| crystal | method | work of separation per unit area [J m⁻²] | minimum atom–atom distance between film and substrate [Å] | interface dipole barrier [eV] |
|---|---|---|---|---|
| InSe(0001) (P-6m2)/CdCl2(0001) (R-3m), lattice match 2 | r2SCAN+rVV10 | 0.186 | 3.51 | 0.0647 |